DFT results

compound & space group & case & theory & remark & substitution energy [eV] \\
\hline
nitrate of potash-III & - & Ba-for-K substitution, 1 out of 7 & GGA-PBEsol & doubtful: it includes the strain energy of another functional's geometry & -1.21 \\
GeBi$_2$Sb$_2$Te$_7$ & P3m1 & Ti-for-Sb substitution (site 2 of 2), 1 out of 6 & PET-OMat-S (machine-learned potential) & doubtful: it includes the strain energy of another functional's geometry & -1.13 \\
HfO$_2$ (hafnium(IV) oxide) & Pbca & N-for-O substitution (4-fold site), 1 out of 32 & SevenNet-l3i5 (machine-learned potential) & - & 4.82 \\
ZrHf$_2$S$_3$Se$_3$ & P3m1 & Cl-for-S substitution (site 3 of 3), 1 out of 12 & PBE+D3(BJ) & - & 0.03 \\
SnAgLi$_2$ & Fm$\bar{3}$m & Cd-for-Sn substitution, 1 out of 8 & DFT-LDA & - & 0.23 \\
Na2CO3 & C2/m & Al substituting for C, 1 in 8 & r2SCAN+rVV10 & doubtful: it includes the strain energy of another functional's geometry & 1.41 \\
Ti2CN & R-3m & Pb substituting for Ti, 1 in 14 & PET-OMat-S (machine-learned potential) & - & 8.98 \\
BeZrB & P-6m2 & Sc substituting for Zr, 1 in 8 & PET-OMAD-S (machine-learned potential) & - & 0.85 \\
WNbS$_2$Se$_2$ & P$\bar{6}$m2 & Sb-for-Nb substitution, 1 out of 4 & MACE-MPA-0 (machine-learned potential) & doubtful: it includes the strain energy of another functional's geometry & 3.65 \\
SnSSe & Cm & Br substituting for Se (site 4 of 4), 1 in 8 & rev-vdW-DF2 & doubtful: it includes the strain energy of another functional's geometry & -0.52 \\
Ga$_2$Li$_3$ & R$\bar{3}$m & Sn-for-Ga substitution, 1 out of 14 & PET-OMat-S (machine-learned potential) & - & -0.02 \\
Al$_2$AgCo & P4/mmm & Sn-for-Al substitution, 1 out of 16 & GGA-PBEsol & - & 1.31 \\
Zn$_6$S$_4$SeTe & P3m1 & Sb-for-Te substitution, 1 out of 4 & PET-OMat-S (machine-learned potential) & - & 1.13 \\
Ni$_2$Sc & Fd$\bar{3}$m & Ti-for-Sc substitution, 1 out of 8 & optB88-vdW & doubtful: it includes the strain energy of another functional's geometry & 0.67 \\
SnGeO$_4$ & P2/c & Cl-for-O substitution (next to 1 Ge and 2 Sn), 1 out of 16 & r²SCAN & - & 5.04 \\
Zr2InC MAX phase & P63/mmc & Ge substituting for In, 1 in 8 & r²SCAN & - & -0.12 \\
K2SbNbO6 & Pmm2 & Ba substituting for K, 1 in 8 & GGA-PBEsol & - & -2.92 \\
D023 hafnium trialuminide & - & Sc-for-Hf substitution, 1 out of 10 & DFT-LDA & - & -0.20 \\
AuNaTe & P6$_3$/mmc & I-for-Te substitution, 1 out of 8 & GGA-PBEsol & doubtful & 0.29 \\
W4Ge3Si5 & Cm & V substituting for W (site 2 of 4), 1 in 12 & optB88-vdW & doubtful: it includes the strain energy of another functional's geometry & -0.76 \\
SnNbS$_2$Se$_2$ & P3m1 & Ta-for-Nb substitution, 1 out of 4 & rev-vdW-DF2 & - & 0.06 \\
CuAu-type GaInP$_2$ & - & Si-for-P substitution, 1 out of 16 & PBE+D3 & doubtful: it includes the strain energy of another functional's geometry & 1.67 \\
VZrHfN$_3$ & P3m1 & Ti-for-Zr substitution, 1 out of 4 & vdW-DF-cx & doubtful: it includes the strain energy of another functional's geometry & -0.12 \\
SnAlMg$_6$ & P$\bar{6}$m2 & In-for-Mg substitution (site 2 of 2), 1 out of 18 & DFT-LDA & doubtful: it includes the strain energy of another functional's geometry & 0.01 \\